We ran r2SCAN+rVV10 on the etch step (*O)SiF3 + FNO(g) → *ONO + SiF4(g) (FNO breaking the last Si-O back bond; once the site has reacted with 2 HF) on SiO2(101) (α-cristobalite, 4.9 F/nm²) (lateral cell size: 1.63 nm²) and found that its bond length d_O–N in the product for the bond formed in the reaction is 1.64 Å.